We ran r2SCAN+D4 on H2Cl2O5 [P21/m] and found that its calculated E_gap is 3.84 eV.